Computed values

With r²SCAN+rVV10, we obtain for Pb₄Sn₃S₆Se in Cm (remark: doubtful: it includes the strain energy of another functional's geometry) a heat of formation of -0.62 eV/atom.
With MACE-MPA-0 (machine-learned potential), we obtain for Pd2AgSn in P4/mmm a heat of formation of -0.35 eV/atom.
Calculations on MoC in P6₃/mmc with DFT (LDA) (remark: doubtful: it includes the strain energy of another functional's geometry) yield a heat of formation of -0.10 eV/atom. As measured, MoC (phase not stated) has a formation enthalpy of -28.5 kJ/mol (298.15 K).
Calculations on chalcopyrite CuTlTe₂ with DFT-HSE06 (remark: doubtful: it includes the strain energy of another functional's geometry) yield a heat of formation of -0.23 eV/atom. When CuTlTe2 (phase not stated) is measured, the formation enthalpy is -72.6 kJ/mol (298 K, EMF).
Calculations on VMn₂Si in P4/mmm with DFT-PBEsol yield a heat of formation of -0.53 eV/atom.
With PET-OMAD-S (machine-learned potential), we obtain for AuGaSTe in P3m1 (remark: doubtful: it includes the strain energy of another functional's geometry) a heat of formation of -0.06 eV/atom.
With AM05, we obtain for MgAg₂SnSe₄ in I4̄2m (remark: doubtful: it includes the strain energy of another functional's geometry) a heat of formation of -0.45 eV/atom.
With DFT-HSE06, we obtain for TiWIrCu in Pm (remark: doubtful: it includes the strain energy of another functional's geometry) a heat of formation of -0.17 eV/atom.
Calculations on Cu₂CoI₄ in Fmm2 with DFT (LDA) (remark: doubtful: it includes the strain energy of another functional's geometry) yield a heat of formation of -0.29 eV/atom.
With MS-PBEl, we obtain for Au9InSn2 in P4/mmm a heat of formation of -0.07 eV/atom.
With DFT-HSE06, we obtain for Ti₂MoSe₂Te₄ in P3m1 (remark: doubtful: it includes the strain energy of another functional's geometry) a heat of formation of -0.72 eV/atom.
With DFT-PBEsol, we obtain for Sr₂Cu₂TiSe₅ in C2/m a heat of formation of -1.17 eV/atom.
Calculations on La2CoGa10 in I4/mmm with SOGGA yield a heat of formation of -0.52 eV/atom.
Calculations on Ag4Ru5 in I4/mmm with DFT (LDA) (remark: doubtful: it includes the strain energy of another functional's geometry) yield a heat of formation of 0.21 eV/atom.
With DFT (LDA), we obtain for Hf₄Ga₂S in C2/m (remark: doubtful: it includes the strain energy of another functional's geometry) a heat of formation of -0.86 eV/atom.
With vdW-DF-cx, we obtain for Zr₆AuBi₂ in P6̄2m a heat of formation of -0.40 eV/atom.
Calculations on ordered In₀.₅Ga₂.₅PBi₂ in P3m1 with DFT-HSE06 (remark: doubtful: it includes the strain energy of another functional's geometry) yield a heat of formation of -0.04 eV/atom.
Calculations on PtAu₄ in Immm with DFT-HSE06 (remark: doubtful: it includes the strain energy of another functional's geometry) yield a heat of formation of 0.01 eV/atom.
With DFT-r2SCAN, we obtain for CdSn3Se4 in R-3m a heat of formation of -0.46 eV/atom.
Calculations on CuTaF₆ in P4₂/mcm with DFT-r2SCAN yield a heat of formation of -2.88 eV/atom.
With DFT-PBEsol, we obtain for FeSbTe in P21/c a heat of formation of -0.23 eV/atom.
Calculations on Ba₂Lu₂O₅ in P4/mmm with SOGGA yield a heat of formation of -3.09 eV/atom.
With PET-MAD-S 1.6 (machine-learned potential), we obtain for Cs₂PbCl₅Br in I4mm a heat of formation of -1.60 eV/atom.
With GAM, we obtain for BaMg₂Pd in Cmcm (remark: doubtful: it includes the strain energy of another functional's geometry) a heat of formation of -0.19 eV/atom.
Calculations on Ni5In3 in Cmmm with DFT-HSE06 yield a heat of formation of -0.11 eV/atom.
Calculations on Y₂NiAl₄Si₂ in I4/mmm with rMS-RPBEl yield a heat of formation of -0.61 eV/atom.
With DFT-r2SCAN, we obtain for Co₄CuIn in F4̄3m a heat of formation of 0.18 eV/atom.
With DFT (LDA), we obtain for Co3Pt2Si5 in P4/mmm (remark: doubtful: it includes the strain energy of another functional's geometry) a heat of formation of -0.41 eV/atom.
With RPA@r²SCAN, we obtain for ZnGeN₂ in R3m a heat of formation of -0.11 eV/atom.
Calculations on YTeF in P4/nmm with DFT-PBEsol yield a heat of formation of -2.59 eV/atom.
Calculations on CsAuS₂O₈ in P1̄ with DFT-HSE06 yield a heat of formation of -1.32 eV/atom.
With DFT-PBEsol, we obtain for Ba₃V₂O₇ in I4/mmm (ferromagnetic configuration) (remark: doubtful) a heat of formation of -2.84 eV/atom.